* RhPt(11-20) slab (R-3m), 9.5 Å film: GGA-PBE electronic density of states near the Fermi level (within about 0.2 eV) 1.773 states/eV per atom
* BiSbSe3, free-standing 2D crystal: HSEsol (remark: doubtful) E_vac − E_VBM 6.2 eV
* SnSSe (P3m1), free-standing 2D crystal, 1 layer: LAK (remark: doubtful) E_vac − E_VBM 6.7 eV
* Si3Ge5 (P-43m): GFN1-xTB (tight binding) volume 23 Å³/atom
* Nb2InC MAX phase, boron-for-carbon substitution (BC), 1 in 8: GGA-PBEsol electronic density of states near the Fermi level (within about 0.4 eV) 0.423 states/eV per atom
* CaFe2P2(101) slab (I4/mmm), 3.6 Å film: r²SCAN (remark: doubtful: it includes the strain energy of another functional's geometry) E_surf 1.8 J/m²
* Be2Br3Cl (Cm): PBE+D3(BJ) bulk elastic modulus 10 GPa
* Si3C2Ge (Imm2): PET-OMAD-S (machine-learned potential) bulk elastic modulus 152 GPa
* BiSbGa2Te6 (Pm), free-standing 2D crystal, 1 layer: SevenNet-0+D3(BJ) (machine-learned potential) cleavage energy 0.3 J/m²
* SrAlSi (P-6m2), neutral aluminum-on-silicon antisite defect (AlSi), 24-atom cell, from the pure elements: GGA-PBE (remark: doubtful: it includes the strain energy of another functional's geometry) E_form 0.5 eV
* AgCuAl3(11-20) slab (P3m1), 4.3 Å film: PET-MAD-S 1.6 (machine-learned potential) E_surf 1.0 J/m²
* trirutile ZnSb2O6(001) slab, 4.7 Å film: GGA-PBEsol E_surf 2.2 J/m²
* 3C-Ag, neutral single vacancy (VAg), 27-atom cell, from the pure elements: PET-OMAD-S (machine-learned potential) E_form 1.0 eV; vs measured: Ag (fcc, Fm-3m): vacancy formation energy 1.1 eV
* GaScO3(100) slab (C2/m), 12.7 Å film: r²SCAN E_vac − E_VBM 6.8 eV
* fluorite-type CoSi2 (Fm-3m), (110) surface, 5.6 Å film: GGA-PBEsol work function φ 5.0 eV; vs measured: CoSi2 (Fm-3m): work function 4.4 eV
* 3C-SiC(110) slab (F-43m), 9.3 Å film, hydrogen-capped: optB88-vdW E_vac − E_VBM 5.4 eV
* zinc blende GaAs(110) slab (F-43m), 16.3 Å film: revPBE+D3 E_vac − E_VBM 4.7 eV; vs measured: ionisation energy 5.49 eV ((110) face, photothreshold)
* ScCo2Si2(100) slab (I4/mmm), 7.5 Å film: SevenNet-0 (machine-learned potential) E_surf 1.9 J/m²
* GeSi2 (P-3m1), bismuth-for-germanium substitution (BiGe), under +1% of biaxial strain in the (0001) plane ({111} on the underlying cubic axes), 1 in 8: HSE theoretical max. energy gap near E_F 0.559 eV, theoretical ε(lowest unoccupied) − ε(highest occupied) 0.000 eV
* Cd2SeTe(11-20) slab (P3m1), 11.1 Å film: GGA-PBE E_vac − E_VBM 5.4 eV
* Hg4Zn4SeS3Te4 (Pm): GGA-PBE energy relative to the composition-weighted average of HgZnSTe and HgZnSeTe in their R3m forms -1.429 meV atom⁻¹
* ScAl3Ga4S12 (R3): mBJ average electron effective mass 0.35 mₑ
* Li4Mg2AuGa (R3m): GGA-PBE lowest zone-centre optic mode frequency (negative when imaginary) 61.89 cm-1
* B20 CoSi (P213), indium-for-silicon substitution (InSi), 1 in 16: PET-OMat-S+D3(BJ) (machine-learned potential) substitutional energy 2.7 eV
* CdI2-type TiTe2, free-standing 2D crystal, 2 layers: DFT-LDA electronic density of states near the Fermi level (within about 0.2 eV) 0.464 states/eV per atom
* MgGeN2 (P3m1): GGA-PBEsol bulk elastic modulus 140 GPa
* TaMoS2Te2 (P-6m2), scandium-for-molybdenum substitution (ScMo), 1 in 4: rev-vdW-DF2 (remark: doubtful) electronic density of states near the Fermi level (within about 0.4 eV) 0.691 states/eV per atom
* AlGa3N4, free-standing 2D crystal: GGA-PBE (remark: doubtful: the cell and its end members may not have kept one structure) ΔE_mix vs. isostructural 2D AlN and 2D GaN 2.513 meV atom⁻¹
* rhombohedral Al4C3(11-20) slab (R-3m), 8.3 Å film: DFT-LDA EA 3.9 eV
* rock salt ZrN, neutral hydrogen interstitial (H_i), 32-atom cell: GGA-PBE electronic density of states near the Fermi level (within about 0.4 eV) 0.315 states/eV per atom
* MgHg2N2 (P-3m1): GGA-PBE electronic density of states near the Fermi level (within about 0.4 eV) 0.502 states/eV per atom
* Na2TaNbO6 (P4/m): MACE-MPA-0+D3(BJ) (machine-learned potential) VRH shear modulus G 104.0 GPa, E_VRH 250.4 GPa, maximum phonon frequency at Γ (simulation cell) 897.7 cm-1